DFT results

Within r²SCAN, against HSE06's band edges, Fe on Si's site in MgZnSi2As4 in I-4 is found to have a defect's donor level, below the conduction-band bottom of 1.68 eV, a defect's acceptor level, above the valence-band top of 0.51 eV, a defect's deepest level, from the nearer band edge of 0.51 eV, a peak of the defect's emission of 1.17 eV and a defect's classical barrier to capture of 2.56 eV.